Calculated properties

| crystal | symmetry | case | theory | remark | result |
|---|---|---|---|---|---|
| the third transition state in the aqueous cleavage of the Si-O bond of Si(OSiH3)F2-OSiH3 (a cluster model of SiO2) by water | - | 6 further explicit waters, in pure water, associative path; at this point: Si-O breaks and H transfer | ωB97M-V/SMD//B3LYP-D4 | - | Si-O Wiberg bond order (bond to the leaving group) 0.22; intrinsic atomic orbital charge on the central Si 2.00 e; intrinsic atomic orbital charge on the leaving O -0.88 e |
| zero-bias MIM junction of FE Hf₀.₅Zr₀.₅O₂(111) (Pca2_1) with Ru(0001) on both sides | - | 6 cation planes thick, ordered alloy, hcp Ru strained to fit the film, abrupt single-domain model, polarization counted from cubic fluorite, with Hf in place of all the outermost cations at its top interface | LDA on r2SCAN+rVV10 geometries | not checked against measurements; such voltages were far off in lab checks, mostly with the wrong sign | built-in voltage (top electron barrier minus bottom, at zero displacement field) -0.08 V |
| Sn_5 supported on β-Si₃N₄ (10-10) with 4.5 NH₂ per nm² and 4.5 NH per nm² | - | unreacted with the surface | rev-vdW-DF2 | the same calculation in r2SCAN+rVV10 missed its lab check | energy of the heaped or upright form less the flat-lying form -1.13 eV |
| C54 TiSi₂(001)/wurtzite AlN(000-1) (N-terminated) coincidence interface with S at a substitutional Ti site | - | one solute atom per 0.79 nm², matched at 4:9 surface cells, rotated by 0.1°, AlN strained by 2.5% and 1.9%, with a the shortest axis and c the longest | RPBE | the same calculation in r2SCAN missed its lab check; an idealized interface, with no sites tried inside the AlN; may depend strongly on the coverage; the conductor would break within itself first; the fracture surfaces are metastable | Rice-Wang change in the work of separation per solute atom (negative if embrittling) (solute on the TiSi2 fracture surface) -2.96 eV |
| amorphous mixed oxide of indium, gallium and zinc in the atomic proportions 1:3:6 | - | O atom (of a hydroxyl; neighbours Ga at 1.86 Å (which has 4 O), Zn at 1.97 Å (4 O); H at 1.018 Å; 1.02 Å from the defect) at interstitial H (charge +1; as a hydroxyl; nearest metals Ga at 2.2 Å, Zn at 2.3 Å, Zn at 2.3 Å, Zn at 2.7 Å and Zn at 2.8 Å) | r2SCAN ΔSCF | a learned potential made the glass; includes a lasting rearrangement of the glass; without the cell's charged background, about 0.2 eV higher per unit of positive charge | core-level O 1s binding-energy shift (relative to its element's mean in the defect-free film) 1.15 eV |
| Ge-O bond breaking by HF₂⁻(aq) in GeO₂ modeled as a Ge(OH)₃-OGe(OH)₃ cluster | - | 4 further explicit waters, etchant at 1 mol/L, associative path | LC-ωPBE-D3(BJ)/SMD//B3LYP-D4 | this method missed its lab check; in ωB97M-V/SMD it lies below a neighboring minimum, so is no barrier from that side | Gibbs energy of the second transition state relative to the separated reactants (H transfer, 25 °C) 9.6 kJ/mol |
| initially bare monoclinic HfO2(-111), then modified (O replaced by 2 Cl: 0.8 per nm²) | - | recoil ejection of HfCl2 from the surface, kick along the outward normal to the group HfCl2 as a whole with ligands that it shared with its neighbours, which has 5 Hf-O and 3 Cl-Hf bonds to the surface and whose Hf lies 1.77 Å below the highest atom, 1.31 nm² cell at 0 K | RPBE on r2SCAN geometries | not checked against measurements | frozen-atom removal energy (to take neutral HfCl2 far away with every atom frozen) 16.59 eV |
| wurtzite GaN co-doped with Sr (8.33% of cation sites) and Zr (8.33% of cation sites) | - | stress-free, one quasi-random Ga40Sr4Zr4N48 cell | r2SCAN | not checked against measurements | electromechanical coupling kt² 2.1 % |
| InGaZnO4 | P2/m | N on O's site next to N on O's site, Ga and Zn ordered in rows, charge +2, spin 1, on the O site with 2 Ga and 2 Zn at a mean 1.99 Å and the O site with 3 In and 1 Zn at a mean 2.12 Å, about C1 symmetry, nucleus: N with 1 N at 1.29 Å, 1 Ga at 2.00 Å and 2 Zn at 2.08 to 2.19 Å, part of the defect, 1.29 Å from the atom with the most spin | DD-PBE0 on HSE06 geometries | the ground state is unsure | isotropic ¹⁴N hyperfine coupling a 12.7 MHz; axial ¹⁴N hyperfine coupling b (A∥ = a + 2b) -9.27 MHz; quadrupole coupling eQVzz/h of ¹⁴N 1.29 MHz; net spin on the atom (in its Voronoi cell) 0.684 electrons |
| As atom replacing Si at the coincident-lattice interface between tetragonal MoSi₂(110) and the (001) face of TiN | - | one solute atom per 1.06 nm², matched at 6:12 surface cells, rotated by 1.7°, TiN strained by 2.7% and -3.8% | r2SCAN | this method missed its lab check; an idealized interface, with no sites tried inside the TiN | Rice-Wang change in the work of separation per solute atom (negative if embrittling) (solute on the MoSi2 fracture surface) -0.18 eV; change in the work of separation per area (solute on the MoSi2 fracture surface) -0.03 J/m² |
| reaction 5 MoO2Cl2(g) + 31/2 SiH3N(CH3)2(g) → Mo5Si3(s) + 5/2 SiCl4(g) + 31/2 CH3NCH2(g) + 10 SiO(g) + 31 H2(g) | - | - | rev-vdW-DF2 | this method missed its lab check, putting depositions too far uphill | electronic reaction energy 27.09 eV; reaction free energy with each gas at 1 bar (200 °C) 0.13 eV; reaction free energy with each gas at 1 bar (300 °C) -4.65 eV; reaction free energy with each gas at 1 bar (400 °C) -9.48 eV |
| the gas-phase protolysis Ru(OH)Cl(CO)3 + H2O → Ru(OH)2(CO)3 + HCl | - | - | collision-limit rate theory on CCSD(T)//ωB97X-D3(BJ) | the same calculation in ωB97M-V missed its lab check on rates; no saddle was found, and the real rate may be far lower | log10 of an upper bound on the rate constant in cm³ molecule⁻¹ s⁻¹ (100 °C, high-pressure limit) -21.8; log10 of an upper bound on the rate constant in cm³ molecule⁻¹ s⁻¹ (200 °C, high-pressure limit) -19.1; log10 of an upper bound on the rate constant in cm³ molecule⁻¹ s⁻¹ (300 °C, high-pressure limit) -17.3; log10 of an upper bound on the rate constant in cm³ molecule⁻¹ s⁻¹ (400 °C, high-pressure limit) -16.1 |
| amorphous HfO₂ on single-layer WS₂ | - | O atom (bonded to 2 Hf at 1.89 to 2.07 Å with an angle of 144°; 0.0 Å from the defect's centre; 2.0 Å into the amorphous HfO2 from the interface) at an O dangling bond (backed by one Hf) (charge -1; 2.0 Å into the amorphous HfO2 from the interface) in a stack | HSE06 on HSE06+D3(BJ) geometries | one small model of the interface | intrinsic-atomic-orbital (IAO) charge of O (ground state) -0.73 e |
| reaction Sc(Me-amd)Cp2* → Sc(Me-amd)(Cp)* + (Cp)* on Al/Sc-terminated Al3Sc(111) precovered with 2.5 CH3CH(CH2)CH3 per nm² | - | 2.03 nm² cell, Me-amd: N,N'-dimethylacetamidinate | harmonic transition-state theory on r2SCAN+rVV10//rev-vdW-DF2 | the same calculation in rev-vdW-DF2 missed its lab check on clean surfaces' barriers; the barrier may be far too high, as the path may not begin at the reactant's lowest pose; the barrier may be far too high, as the top wasn't joined to the reactant; no saddle, as the path falls straight to the products; may be too fast, as any rise to the separated fragments isn't counted | log10 of the forward rate constant in s⁻¹ (200 °C) -2.3; log10 of the forward rate constant in s⁻¹ (300 °C) 0.3; log10 of the forward rate constant in s⁻¹ (400 °C) 2.1 |
| Si-Ge bond breaking by OH⁻(aq) in SiGe modeled as a Si(GeH₃)(OH)₂-GeH₃ cluster | - | no further explicit waters, etchant at 1 mol/L, associative path | DLPNO-CCSD(T)/CBS//B3LYP-D4 plus ωB97M-V/SMD solvation | this method missed its lab check; with so few waters the barrier may be far off; ωB97M-V's barriers for Ge and SiGe are far above those from measured etch rates | Gibbs energy barrier at 25 °C (largest rise from the reactants or any minimum reached first) 61.8 kJ/mol; log10 of the Eyring rate per bond in s⁻¹ (25 °C, 1 mol/L of etchant) 2.0 |
| HfO₂ in the antipolar Pbca structure, dual-substituted on the cation sublattice with 9.38% Y and 9.38% P | - | stress-free, one quasi-random Hf26Y3P3O64 cell | PBEsol | not checked against measurements | energy relative to the monoclinic phase 60.0 meV per formula unit |